First-principles data

- Sn(NMe2)4 adsorbed on α-quartz SiO2(0001) with 9.7 geminal silanols per nm², coverage 0.70 × 10¹⁴ cm⁻², molecular state: ωB97M-V//r2SCAN+rVV10 (remark: the same calculation in r2SCAN+rVV10 missed its lab check; at best metastable, as a reacted form is lower in r2SCAN+rVV10) E_ads (negative for stable adsorption) -0.93 eV